First-principles data

Calculations on Pa-3 PtAs2(100) on Fm-3m MgO(100) with r2SCAN+rVV10 yield a work of separation of 0.440 J/m2, a smallest cross-interface atomic separation of 2.99 Å and an interfacial dipole energy of 0.401 eV.